ωB97X-D3(BJ) predicts that gaseous WSF4 (name: tetrafluorosulfidotungsten) has a ZPE correction of 0.312 eV, a harmonic frequency of the softest vibrational mode of 128 cm^-1 and a highest harmonic vibrational frequency of 732 cm^-1. ωB97X-D3(BJ) gives gaseous TiH2F⁺ (triplet, rearranged, cation of: fluorodihydridotitanium) a ZPE correction of 0.430 eV. ωB97X-D3(BJ) gives gaseous InBr3(NHMe2)⁻ (doublet, anion of: tribromo(dimethylamine)indium) a ZPE correction of 2.661 eV. ωB97X-D3(BJ) gives gaseous Sn(SiH3)4⁺ (doublet, cation of: tetrakis(silyl)tin) a ZPE correction of 2.735 eV. ωB97X-D3(BJ) gives gaseous SnF3(NH2)⁻ (doublet, anion of: amidotrifluorotin) a ZPE correction of 0.818 eV, a harmonic frequency of the softest vibrational mode of 91 cm^-1 and a highest harmonic vibrational frequency of 3643 cm^-1. ωB97X-D3(BJ) predicts that gaseous BrF⁺ (doublet, cation of: bromine monofluoride) has a ZPE correction of 0.052 eV and a vibrational wavenumber in the harmonic approximation of 833 cm^-1. ωB97X-D3(BJ) gives gaseous CrF5⁻ (triplet, anion of: chromium pentafluoride) a ZPE correction of 0.310 eV, a harmonic frequency of the softest vibrational mode of 142 cm^-1 and a highest harmonic vibrational frequency of 755 cm^-1. ωB97X-D3(BJ) predicts that gaseous Rh(CO)2 (name: dicarbonylrhodium) has a ZPE correction of 0.411 eV, a harmonic frequency of the softest vibrational mode of 80 cm^-1 and a highest harmonic vibrational frequency of 2146 cm^-1.